First-principles data

free-standing HfO2 slab (parent phase: polar orthorhombic Pca21, orientation: (011), cation layers: 8), polarized along c, with F⁻ and H⁺ adsorbed on the positive and negative surfaces respectively, each at a coverage of 1 per 37 Å² by HSE06 on r²SCAN+rVV10 geometries (remark: not checked against measurements; rough, as the bare film leaves this phase) -> ΔE_rxn per pair of charges added to the faces (clean-slab reference, HF consumed, exothermic if negative) -1.450 eV
cubic In2O3, substitutional W on the In site complexed with substitutional C on the O site, charge +1, C1 symmetry, local vibrational mode: the highest of 2, mainly a stretch of W-C by r2SCAN -> mode kinetic energy fraction on the defect C 0.92, fractional contribution to the mode kinetic energy from a W neighbour 1.83 Å away from the C of the defect 0.03, angle of the mode eigenvector to a ⟨111⟩ axis at the defect's carbon atom 15 degrees
HCl adsorbed on amorphous SiO2 with 4.1 OH per nm², coverage 0.69 per nm², intact by RPA+rSE@PBEsol//r²SCAN+rVV10 (remark: not checked against measurements; one small patch, and a learned potential made the glass; the surface is metastable, as it has a lower form) -> E_slab+ads − E_slab − E_ads,free -0.42 eV
(CH3)2NNH2 adsorbed on W(110) by r²SCAN+rVV10//rev-vdW-DF2 (remark: the same calculation in rev-vdW-DF2 missed its lab check) -> chemisorption or physisorption energy (negative if bound) -2.13 eV, energy of formation from CH4(g), NH3(g) and H2(g) 1.62 eV
gaseous SbMe2, name: dimethylantimony by ωB97X-D3(BJ) -> zero-point vibrational energy 1.964 eV
4H-SiC, substitutional Co on the Si site, 4H polytype, charge -2, spin 3/2, on the hexagonal site of Si, about C3v symmetry, nucleus: C with 4 Si at 1.87 to 1.91 Å, 4.78 Å from the atom with the most spin, mean of 3 alike by PBEsol on HSE06 geometries -> ¹³C isotropic hyperfine parameter a_iso 2.23 MHz, b(¹³C) (where A∥ = a + 2b) 0.34 MHz, integrated spin magnetization in the atom's Voronoi volume 0.007 electrons
amorphous In-Ga oxide (In:Ga = 1:5), Ga atom (bonded to 4 O; 3.55 Å from the defect) at an O vacancy holding one H (charge +1; as H on metal; the missing O was bonded to 1 In and 3 Ga; nearest metals Ga at 2.0 Å, In at 2.3 Å, Ga at 2.4 Å, Ga at 2.9 Å and In at 3.6 Å) by LAK on r²SCAN geometries (remark: such values missed their lab check; a learned potential made the glass) -> ⁷¹Ga NMR quadrupolar coupling parameter C_Q 20.0 MHz
the gas-phase reaction SiF → Si + F by r²SCAN-D4//PBE0-D3(BJ) -> bond dissociation enthalpy (BDE) at 298 K 584.8 kJ mol⁻¹
outward diffusion of P at the Al/Sc-terminated Al3Sc(111) surface, 1.1 P atoms/nm², from its most stable site up to 2.15 Å deep to that on the surface by rev-vdW-DF2 (remark: not checked against measurements; a host atom moved far off its site; metastable, as a structure with a displaced host atom lies over 1 eV lower; only for the fall into a nearer minimum, so the whole way out may be far slower; the saddle leads to a state with a displaced host atom) -> prefactor of the rate constant at 300 °C 5.6e+12 s⁻¹
8-cation-layer CeO2(110) slab (fluorite, Fm-3m) in vacuum, NH-for-O exchange at a coverage of 2 per 42 Å² on each surface by r²SCAN+rVV10 (remark: not checked against measurements) -> diagonal component of the surface stress tensor along the 5.43 Å cell edge (tension positive) -0.99 N/m, tension-positive surface stress at right angles to the cell's 5.43 Å side 2.53 N/m, shear surface stress along the 5.43 Å cell edge (absolute value) 0.00 N/m
gaseous GeMeF2, name: difluoro(methyl)germanium by ωB97M-V//ωB97X-D3(BJ) -> Ge 4p character of the excess-electron orbital in the relaxed anion 36 %, Ge 4s character of the excess-electron orbital in the relaxed anion 24 %, C 2p character of the excess-electron orbital in the relaxed anion 18 %, F 2p character of the excess-electron orbital in the relaxed anion 12 %, portion of the geometry-optimised anion's extra-electron orbital falling outside the shells occupied in the free atoms 4 %, root-mean-square radius of the excess electron's orbital at the optimized anion geometry 1.9 Å
cyclo[C(CH)CHCHCHCH]* + * → cyclo[C(C)CHCHCHCH]* + H* over Rh(211) by r²SCAN+rVV10//rev-vdW-DF2 (remark: the same calculation in rev-vdW-DF2 missed its lab check; the slab's lower magnetic state isn't used) -> activation energy from the adsorbed reactant 0.21 eV